Simulation summary

1. Hf<sub>8</sub>Bi (space group I4/mmm): DFT-r2SCAN Hf 5d orbital occupancy per atom 3.0, Hf 5d-band center vs. E<sub>F</sub> (occupied states) -1.57 eV, Bi 6s orbital occupancy per atom 1.6, Bi 6s-band center vs. E<sub>F</sub> (occupied states) -11.93 eV, Bi 6p orbital occupancy per atom 3.6, Bi 6p-band center vs. E<sub>F</sub> (occupied states) -3.73 eV